First-principles data

r2SCAN run on Na3LaAc2Te6 (C2/m) finished: average bond length from Ac to its 6 closest atoms = 3.331 angstrom, average bond length from La to its 6 closest atoms = 3.257 angstrom